First-principles data

| formula | symmetry | case | functional | result |
|---|---|---|---|---|
| Au1 Cu1 Sn2 | P-3m1 | under biaxial strain of +3% in the (0001) plane, other dimensions fixed | MACE-MPA-0 (machine-learned potential) | strain-induced change in total energy 16.99 meV per atom; average in-plane stress (tensile positive) 3.869 GPa |
| AlSc3O6 | R3 | +3% uniaxial strain along [0001] | PET-MAD-S 1.6 (machine-learned potential) | strain-induced change in total energy 7.040 meV per atom; uniaxial stress σ (positive in tension) 6.965 GPa |
| C4 Ta1 Ti2 V1 | C2/m | -3% biaxial strain parallel to (001) | SevenNet-l3i5 (machine-learned potential) | strain-induced change in total energy 33.40 meV per atom; average in-plane stress (tensile positive) -17.94 GPa |
| ZnCdSn2O6 | R3 | +3.6% uniaxial strain along [0001] | DFT (PBE) | strain-induced change in total energy 5.655 meV per atom; uniaxial stress σ (positive in tension) 4.173 GPa |
| PbSb2Te4 | R-3m | +4.5% biaxial strain in the (0001) plane, other dimensions held | r2SCAN+rVV10 | strain-induced change in total energy 35.37 meV per atom; average in-plane stress (tensile positive) 3.417 GPa |
| ordered Mg0.5Zn0.5Te | P3m1 | +2.4% biaxial strain parallel to (0001) | CHGNet 0.3.0 (machine-learned potential) | strain-induced change in total energy 5.702 meV per atom; average in-plane stress (tensile positive) 1.167 GPa |
| zinc-blende ZnS | F-43m | +2.4% biaxial strain in the (001) plane | PET-OMat-S+D3(BJ) (machine-learned potential) | strain-induced change in total energy 5.987 meV per atom; average in-plane stress (tensile positive) 2.013 GPa |
| Fe9 Pt1 Sn2 | Cmmm | +3.6% strain along [100], no Poisson relaxation | MACE-MPA-0 (machine-learned potential) | strain-induced change in total energy 12.60 meV per atom; uniaxial stress σ (positive in tension) 7.789 GPa |
| Cd1 Ge2 O7 Sn1 | C2 | -1% [100] uniaxial strain | MACE-MPA-0 (machine-learned potential) | strain-induced change in total energy 0.505 meV per atom; uniaxial stress σ (positive in tension) -1.206 GPa |
| Ba5 In4 S7 Te4 | Imm2 | -1% biaxial strain parallel to (001) | DFT (PBEsol) | strain-induced change in total energy 1.481 meV per atom; average in-plane stress (tensile positive) -0.729 GPa |
| wurtzite AlSb | P6_3mc | +2.25% shear deformation between [11-20] and [0001] | DFT (LDA) | strain-induced change in total energy 1.134 meV per atom; τ_shear 0.569 GPa |
| ordered HfSn0.5Si0.5O4 | I-4m2 | under biaxial strain of +2% in the (001) plane, other dimensions fixed | DFT (r2SCAN) | strain-induced change in total energy 12.43 meV per atom; average in-plane stress (tensile positive) 8.456 GPa |
| Mo | - | +2.4% biaxial strain parallel to (001) | MEAM (force field) | strain-induced change in total energy 27.35 meV per atom; average in-plane stress (tensile positive) 11.11 GPa |
| As3 Ga2 In1 | Imm2 | under biaxial strain of +1% in the (010) plane, other dimensions fixed | GFN1-xTB (tight binding) | strain-induced change in total energy 2.076 meV per atom; average in-plane stress (tensile positive) 1.334 GPa |
| InGa3Sb4 | P-43m | -2.25% biaxial strain in the (111) plane | MACE-MPA-0 (machine-learned potential) | strain-induced change in total energy 10.43 meV per atom; average in-plane stress (tensile positive) -2.428 GPa |
| alpha-Ta5Si3 | - | +1.6% biaxial strain parallel to (001) | PET-OMAD-S (machine-learned potential) | strain-induced change in total energy 9.652 meV per atom; average in-plane stress (tensile positive) 5.993 GPa |
| Ni1 Pt1 Si2 | Pmn2_1 | +1.6% biaxial strain parallel to (100) | SevenNet-l3i5 (machine-learned potential) | strain-induced change in total energy 2.888 meV per atom; average in-plane stress (tensile positive) 2.098 GPa |
| BN | - | sheet, +0.75% biaxial strain in its plane | MACE-MPA-0 (machine-learned potential) | strain-induced change in total energy 2.492 meV per atom; mean in-plane 2D stress (positive = tensile) 1.934 N/m |
| In2GaAlO4 | P-31m | -1.5% biaxial strain in the (0001) plane, other dimensions held | PET-OMAD-S (machine-learned potential) | strain-induced change in total energy 6.854 meV per atom; average in-plane stress (tensile positive) -6.197 GPa |
| Cu3 S2 Se2 V1 | Cmm2 | +1.2% biaxial strain parallel to (010) | PET-OMAD-S+D3(BJ) (machine-learned potential) | strain-induced change in total energy 1.380 meV per atom; average in-plane stress (tensile positive) 1.003 GPa |
| ordered Mg0.5Cd0.25Zn0.25O | P4mm | -0.8% [110] uniaxial strain | MACE-MPA-0 (machine-learned potential) | strain-induced change in total energy 0.257 meV per atom; uniaxial stress σ (positive in tension) -0.905 GPa |
| ordered Sn0.75Si0.25C | P-43m | +0.75% biaxial strain parallel to (001) | DFT (PBE) | strain-induced change in total energy 1.205 meV per atom; average in-plane stress (tensile positive) 1.816 GPa |
| Ge4 Hf1 N8 Si1 | R3m | -1.6% biaxial strain parallel to (10-10) | DFT (PBEsol) | strain-induced change in total energy 7.528 meV per atom; average in-plane stress (tensile positive) -7.362 GPa |
| ordered W0.5Mo0.5S2 | P-6m2 | +2% biaxial strain parallel to (0001) | DFT (LDA) | strain-induced change in total energy 12.10 meV per atom; average in-plane stress (tensile positive) 5.765 GPa |